Computed values

| compound | space group | case | method | remark | result | observed |
|---|---|---|---|---|---|---|
| Cs$_{2}$HfI$_{6}$ (cesium hexaiodohafnate) | Fm$\bar{3}$m | (110) slab, half a layer of I termination above Cs$_{2}$HfI$_{2}$, from the bulk band edges | r2SCAN+rVV10 | - | conduction band minimum below the vacuum level 3.7 eV | - |
| CdAlSbTe | R3m | Te on Sb's site | HSE06 | - | (+1/0) donor level above the valence band 1.77 eV; (+1/0) donor level below the conduction band 0.01 eV | - |
| S$_{4}$Sc$_{5}$Si | I4/m | (001) slab, S4Sc5Si termination above S4Sc5Si | r2SCAN | - | shift of the outer Sc atoms toward the vacuum, relative to the slab midplane -0.17 angstrom; shift of the outer Si atoms toward the vacuum, relative to the slab midplane 0.26 angstrom; shift of the outer S atoms toward the vacuum, relative to the slab midplane 0.07 angstrom | - |
| Ca$_{6}$MoO$_{8}$ | I4/mmm | (101) slab, half a layer of Ca termination above O | r2SCAN+U | - | surface formation energy 1.4 J/m² | - |
| CuRhS$_{4}$Si | Imma | (110) slab, half a layer of Cu termination above 2 S, from the bulk band edges | r2SCAN | - | E$_{vac}$ − E$_{VBM}$ 5.6 eV | - |
| SrHg2 | Imma | (101) surface, ending in 2 Hg over Sr | r2SCAN | - | mean in-plane tensile surface stress -0.3 N/m | - |
| clinocervantite (antimony dioxide) | - | (11$\bar{1}$) slab, O (out of SbO) termination above Sb (out of SbO) and O | r2SCAN | - | surface formation energy 0.7 J/m² | - |
| NbSe$_{3}$ (niobium triselenide) | P2$_{1}$/m | (100) slab, Se termination above Se, Nb, Se, Se, Se, Se and Nb | r2SCAN+rVV10 | - | work function Φ 4.4 eV | - |
| Ti$_{5}$Si$_{3}$ (pentatitanium trisilicide) | P6$_{3}$/mcm | (10$\bar{1}$1) slab, Si termination above Ti | r2SCAN | - | work function Φ 3.7 eV | Ti5Si3 (P63/mcm): work function = 3.71 eV |
| PrVGe3 | P63/mmc | (10-10) surface, ending in Ge over Pr | r2SCAN | - | shift of the outer Ge atoms toward the vacuum, relative to the slab midplane 0.04 angstrom | - |
| CdKSb | P4/nmm | Ba-for-K substitution ($\mathrm{Ba_{K}}$), optimal growth conditions for forming the defect | r2SCAN+rVV10 with HSE06 band edges | further charges may be stable | formation energy at the VBM for charge state +1 -0.02 eV; formation energy at the VBM for charge state 0 0.34 eV | - |
| GaS$_{6}$Y$_{3}$ | Cmc2$_{1}$ | (111) slab, Y termination above S and, on the other side, GaS termination above S | r2SCAN | - | surface energy averaged over both terminations 0.72 J/m²; depth of empty surface states below the conduction band minimum 0.52 eV; directionally averaged mean tensile surface stress f 0.4 N/m | - |